## hydroxylated (101) face of α-cristobalite SiO2 with 4.9 OH nm⁻² present as single silanols, band of the Si-O stretch of OH bonded to Si (mixed with the motion of the slab's own bonds; bend of OH bonded to Si; the higher in wavenumber of 2 such; 6 modes per cell) at the reacting site after the step Hf-O-H* + HfCl4 → Hf-O-HfCl3* + HCl (earlier: HfCl4 binds at O-H and loses Cl as HCl, then H2O replaces the grafted group's Cl with OH, releasing HCl (three times)), A_cell = 1.6 nm²
DFT (PBEsol) results
remark: not checked against measurements; the product may have lower forms; rough, from few k-points
IR intensity per cell summed over both in-plane directions: 300 km/mol

## pristine Ru(0001), band of the C-H stretch of CH bonded to two C and Co (5 modes per cell) at the reacting site after the step CoCp(CO)2 → Co(C5H5)(CO)* + CO*, A_cell = 1.0 nm²
r2SCAN+rVV10 results
remark: not checked against measurements; the product may have lower forms
infrared band strength per cell for out-of-plane polarisation: 0.5 km/mol